Simulation summary

Compound & Space group & Functional & Total magnetic moment per atom [μB/atom] \\
\hline
tetragonal H3TcTi & P4/nmm & DFT (r2SCAN) & 0.0 \\